HSE06 predicts that vanadium (V, which isn't a vacancy) on Zr's site in monoclinic ZrO2 in P21/c (net spin 1 μB at charge +2 and 0 μB at charge +1) (remark: the same atoms are lower as another defect; such values missed their lab check) has an effective phonon energy ħΩ in charge state +2, along the +2/+1 configuration coordinate of 33 meV, an E_rel (q = +1, from the q = +2 geometry) of 1.26 eV, a S (q = +1, from the q = +2 geometry) of 30, an effective phonon energy ħΩ in charge state +1, along the +2/+1 configuration coordinate of 38 meV and an emission FWHM at 0 K for electron capture in charge state +2 of 0.58 eV.